First-principles data

[rev-vdW-DF2//r²SCAN+rVV10] otherwise hydrogen-terminated Si(001) 2x1 surface, reaction SnH4(g) → SnH3* + H* (dissociative adsorption) at the two atoms of one dimer (bare Si and bare Si), 2.36 nm² cell (remark: not checked against measurements): E_ads of the unreacted molecule (negative = bound) = -0.49 eV, overall reaction energy, from the separated reactants to the product = -2.48 eV
[r²SCAN+rVV10] α-cristobalite SiO2(101) with 4.9 single silanols per nm², reaction O-H* + SiH3(NiPr2) → O-SiH3* + HNiPr2 (first ligand exchange), 1.63 nm² cell (remark: not checked against measurements): E_ads of the unreacted molecule (negative = bound) = -0.82 eV, reaction energy ΔE, separated reactants → separated products = -0.75 eV, E(adsorbed products) − E(separated reactants), before desorption = -1.20 eV, desorption energy E_des (gaseous product) = 0.45 eV